| compound | system | theory | remark | result |
|---|---|---|---|---|
| hydroxylated monoclinic HfO2(001) surface (7.6 bridging OH/nm²) | Hf atom (in C9H24HfN3; bonded to 3 N, and to 3 O of the surface) of the adsorbed product of the step O-H* + Hf(NEtMe)4 → O-Hf(NEtMe)3* + HNEtMe, coverage 0.95 per nm² | HSE06 ΔSCF on r2SCAN+rVV10 geometries | its lab check passed, but had no case like this; the product may have lower forms; less sure for a transition metal in a compound | Hf 4f7/2 BE shift from the substrate signal -0.75 eV |
| amorphous SiO2 with 4.1 OH groups/nm² | Hf atom (in C9H24HfN3; bonded to 3 N, and to O of the surface) of the adsorbed product of the step O-H* + Hf(NEtMe)4 → O-Hf(NEtMe)3* + HNEtMe, coverage 0.69 per nm² | HSE06 ΔSCF on r2SCAN+rVV10 geometries | not checked against measurements; one small patch, and a learned potential made the glass; the surface is metastable, as it has a lower form; the product may have lower forms; less sure for a transition metal in a compound | shift in Hf 4f7/2 binding energy from that of Hf with 4 N nearest neighbours in Hf(NEtMe)4 vapour 1.07 eV |